Simulation summary

molybdenum (space group #229), unsupported (111) film with a thickness of 1.18 nm, made, 13 atomic layers, with 5.8 N atoms/nm² adsorbed in an ordered layer on the top face by r²SCAN -> DOS(EF) normalised by the number of atoms in the conductor 0.748 states/(eV atom)
tantalum nitride (space group #225), free-standing [110] nanowire (d = 0.59 nm), 8 atoms per repeat, as Ta4N4 by RPBE on rescaled r2SCAN geometries -> Fermi-level DOS per atom 0.176 states/(eV atom)
zirconium nitride (space group #225), random substitution of nitrogen by sulfur, 12.0 per 100 lattice sites, or 24% of the N sites by r2SCAN on PBEsol geometries -> Fermi-level DOS per atom 0.35 states/(eV atom)
tungsten carbide (space group #187), random substitution of tungsten by molybdenum, 11.8 per 100 lattice sites, or 24% of the W sites by LDA on PBEsol geometries -> Fermi-level DOS per atom 0.18 states/(eV atom)
Ir (space group Fm-3m), randomly placed Ti atoms on Ir sites, 5.8 per 100 lattice sites by GGA-PBEsol -> Fermi-level DOS per atom 0.86 states/(eV atom)
zirconium trialuminide (space group #139), free-standing [110] nanowire (d = 1.36 nm), D023 structure, 48 atoms per repeat, as Al36Zr12 by PBEsol on rescaled r2SCAN geometries (remark: functionals differ widely on its moments; its moments gain little, and may vanish with more k-points) -> Fermi-level DOS per atom 0.583 states/(eV atom)
Ag (space group Fm-3m), free-standing 1.19 nm thick (111) film, 5 atomic layers, with 6.9 H atoms/nm² adsorbed in an ordered layer on the top face by RPBE on rescaled r2SCAN geometries -> DOS(EF) normalised by the number of atoms in the conductor 0.286 states/(eV atom)
rhodium aluminide (space group #221), random substitution of aluminum by magnesium, 11.8 per 100 lattice sites, or 24% of the Al sites by LDA on PBEsol geometries -> Fermi-level DOS per atom 0.20 states/(eV atom)
Al3 Os2 (space group #139), free-standing [100] nanowire (d = 0.63 nm), 7 atoms per repeat, as Al4Os3 by r²SCAN (remark: magnetic here, unlike the bulk, perhaps spuriously; functionals differ widely on its moments; another spin state competes) -> Fermi-level DOS per atom 0.480 states/(eV atom)
PdSi (space group Pnma), free-standing 0.43 nm diameter [001] nanowire, 6 atoms per repeat, as Pd3Si3 by PBEsol + non-self-consistent spin-orbit coupling on rescaled r2SCAN geometries (remark: partly reconstructed from the ideal cut) -> broadened density of states at the Fermi level (EF in the band gap) 0.0001 states/(eV atom)
osmium monosilicide (space group #221), unsupported (111) film with a thickness of 2.97 nm, made, 35 atomic layers, both faces Si-terminated by PBEsol + non-self-consistent spin-orbit coupling on rescaled r2SCAN geometries -> Fermi-level DOS per atom 0.202 states/(eV atom)
purple plague (space group #225), unsupported (110) film with a thickness of 0.21 nm, made, 1 atomic layer by PBEsol + non-self-consistent spin-orbit coupling on rescaled r2SCAN geometries -> Fermi-level DOS per atom 0.869 states/(eV atom)
Ta (space group Im-3m), free-standing 2.04 nm diameter [100] nanowire, 60 atoms per repeat by PBEsol on rescaled r2SCAN geometries -> Fermi-level DOS per atom 1.24 states/(eV atom)
Al3 Ir1 (space group #194), unsupported (112̄0) film with a thickness of 0.85 nm, made, 4 atomic layers by PBEsol on rescaled r2SCAN geometries -> Fermi-level DOS per atom 0.272 states/(eV atom)
aluminum (space group #225), random substitution of aluminum by zirconium, 12.0 per 100 lattice sites by r2SCAN on PBEsol geometries -> Fermi-level DOS per atom 0.44 states/(eV atom)
copper dialuminide (space group #140), random substitution of copper by cobalt, 2.9 per 100 lattice sites, or 9% of the Cu sites by LDA on PBEsol geometries -> Fermi-level DOS per atom 0.37 states/(eV atom)
triniobium aluminide (space group #223), unsupported (100) film with a thickness of 0.46 nm, made, 3 atomic layers, both faces Al/Nb-terminated by PBEsol on rescaled r2SCAN geometries (remark: functionals differ widely on its moments) -> Fermi-level DOS per atom 1.36 states/(eV atom)
platinum dialuminide (space group #225), unsupported (100) film with a thickness of 0.79 nm, made, 5 atomic layers, both faces Al-terminated by r²SCAN -> Fermi-level DOS per atom 0.371 states/(eV atom)
titanium disilicide (space group #70), random substitution of silicon by chlorine, 11.9 per 100 lattice sites, or 18% of the Si sites by r2SCAN on PBEsol geometries -> Fermi-level DOS per atom 0.40 states/(eV atom)
nickel monosilicide (space group #62), random substitution of silicon by chlorine, 6.2 per 100 lattice sites, or 12% of the Si sites by LDA on PBEsol geometries -> Fermi-level DOS per atom 0.35 states/(eV atom)
diplatinum silicide (space group #139), free-standing [110] nanowire (d = 0.65 nm), 12 atoms per repeat, as Pt8Si4 by RPBE on rescaled r2SCAN geometries (remark: partly reconstructed from the ideal cut) -> broadened density of states at the Fermi level (EF in the band gap) 0.303 states/(eV atom)
Os (space group P63/mmc), free-standing 0.65 nm thick (0001) film, 3 atomic layers, with 7.7 Cl atoms/nm² adsorbed in an ordered layer on the top face by PBEsol on rescaled r2SCAN geometries -> DOS(EF) normalised by the number of atoms in the conductor 0.680 states/(eV atom)
copper (space group #225), random substitution of copper by rhodium, 12.0 per 100 lattice sites by r2SCAN on PBEsol geometries -> Fermi-level DOS per atom 0.39 states/(eV atom)
scandium trialuminide (space group #221), random substitution of aluminum by chlorine, 12.0 per 100 lattice sites, or 16% of the Al sites by GGA-PBEsol (remark: many defects may have changed form on relaxing) -> Fermi-level DOS per atom 0.43 states/(eV atom)
rhenium (space group #194), free-standing [101̄0] nanowire (d = 0.56 nm), 8 atoms per repeat by PBEsol on rescaled r2SCAN geometries -> Fermi-level DOS per atom 1.12 states/(eV atom)
a-Cr₃Si, melt-quenched, begun with parallel moments by LDA on PBEsol geometries (remark: from only one cell; a learned potential made the glass) -> DOS(EF) 0.95 states/(eV atom), energy above the Pm-3n crystal 0.373 eV/atom
Al3Ti (space group I4/mmm), free-standing 0.94 nm diameter [110] nanowire, D022 structure, 24 atoms per repeat, as Al18Ti6 by r²SCAN (remark: magnetic here, unlike the bulk, perhaps spuriously; another spin state competes) -> Fermi-level DOS per atom 0.270 states/(eV atom)
zirconium disilicide (space group #63), unsupported (110) film with a thickness of 0.84 nm, made, 14 atomic layers, both faces Si-terminated and cut 0.37 Å above the next Si layer by PBEsol on rescaled r2SCAN geometries -> Fermi-level DOS per atom 0.406 states/(eV atom)
Pd2Al3 (space group P-3m1), free-standing 0.63 nm diameter [0001] nanowire, 10 atoms per repeat, as Al6Pd4 by PBEsol + non-self-consistent spin-orbit coupling on rescaled r2SCAN geometries -> broadened density of states at the Fermi level (EF in the band gap) 0.0144 states/(eV atom)
a-Ru₃₆Al₂₄O₄₀, melt-quenched by r2SCAN on PBEsol geometries (remark: its elements have begun to separate, so it may depend on the cell's size; a learned potential made the glass) -> DOS(EF) 0.39 states/(eV atom)
TaC (space group Fm-3m), randomly placed Cu atoms on Ta sites, 12.0 per 100 lattice sites, or 24% of the Ta sites by GGA-PBEsol (remark: not fully relaxed) -> Fermi-level DOS per atom 0.38 states/(eV atom)
Al3 Hf1 (space group #139), free-standing [001] nanowire (d = 0.63 nm), D022 structure, 16 atoms per repeat, as Al12Hf4 by r²SCAN (remark: partly reconstructed from the ideal cut; magnetic here, unlike the bulk, perhaps spuriously) -> broadened density of states at the Fermi level (EF in the band gap) 0.0755 states/(eV atom)